## α-Al2O3 (R-3c), Ca on Al's site, net spin 1 μB at charge 0 and 0 μB at charge -1
HSE06 results
remark: from an extrapolated curve; such values missed their lab check
Franck–Condon shift d$_{FC}$ in charge state 0, from the geometry of charge state -1: 1.12 eV
Huang–Rhys S of the final charge state 0 after a vertical transition at the geometry of charge state -1: 17

## the gas-phase reaction Hf(iPr)4 → Hf(iPr)3 + iPr
PBE0-D3(BJ) results
initial-state Hf-C bond length for the ligand that is lost: 2.214 Å
cumulative Wiberg-Mayer bond order of the leaving ligand to the remaining fragment: 0.82
relaxed bond stiffness (inverse compliance) of the bond being cleaved: 179 N/m
Bader fragment charge of the leaving ligand before dissociation: -0.56 e
vertical electronic dissociation energy (unrelaxed fragments): 347 kJ/mol

## 3C-SiC (F-43m), S on C's site, with the pure elements as reservoirs
HSE06 results
remark: not checked against measurements
formation energy (E$_F$ = E$_g$/2): 0.89 eV
favoured charge state with the Fermi energy at the middle of the band gap: 2 e
defect formation energy at the valence band maximum (q = +2): -1.34 eV
defect formation energy at the valence band maximum (q = +1): 0.57 eV
defect formation energy at the valence band maximum (q = 0): 2.78 eV

## the gas-phase ligand exchange WF6 + BH3 → WHF5 + BH2F
transition-state theory with Eckart tunneling on r²SCAN-D4//ωB97X-D3(BJ) (ωB97X-V for some structures) results
remark: not checked against measurements
base-10 logarithm of the limiting high-pressure rate constant k$_∞$ in cm³ molecule⁻¹ s⁻¹ at 100 °C: -16.2
base-10 logarithm of the limiting high-pressure rate constant k$_∞$ in cm³ molecule⁻¹ s⁻¹ at 200 °C: -15.4
base-10 logarithm of the limiting high-pressure rate constant k$_∞$ in cm³ molecule⁻¹ s⁻¹ at 300 °C: -14.9
base-10 logarithm of the limiting high-pressure rate constant k$_∞$ in cm³ molecule⁻¹ s⁻¹ at 400 °C: -14.5

## cubic zinc-blende AlN with 8.33% of the cations substituted by In, zero pressure, one Al$_{44}$In$_4$N$_{48}$ SQS
r²SCAN+rVV10 results
average Bader charge of Al: 2.49 e
average Bader charge of In: 1.51 e
average Bader charge of N: -2.41 e

## Cu substituting for one Ni atom at a depth of 4.2 Å in Al/Ni-terminated NiAl(110)
rev-vdW-DF2 results
remark: this method missed its lab check on pure metals
E$_{sub}$ (Cu from Cu(s), Ni to FM Ni(s)): 0.85 eV

## gas-phase dissociative electron attachment e⁻ + Ti(MeCp)I3 → Ti(MeCp)I2⁻ + I
PBE0-D3(BJ)//ωB97X-D3(BJ) results
remark: not checked against measurements
minimum energy thermochemically required for the reaction at 0 K: 0.42 eV

## MgO (magnesium oxide) (Fm$\bar{3}$m), As$_{\mathrm{i}}$ migration, path: the lowest for long-range travel, charge -1
HSE06 results
remark: not checked against measurements
migration energy barrier: 1.01 eV
pressure derivative of the migration barrier, dE_m/dP: 3.7 Å3
lowest slope of migration energy vs. tensile biaxial strain in the (001) plane among hop orientations: -159 meV/%
biaxial strain sensitivity of the activation energy for migration, (001) plane, tension positive, signed maximum over orientations: 1 meV/%
lower limit over orientations of the slope of hopping barrier versus tensile strain, uniaxial loading along [110]: -162 meV/%
maximum strain derivative of the migration barrier over orientations, uniaxial stress along [110] (tensile strain positive): 10 meV/%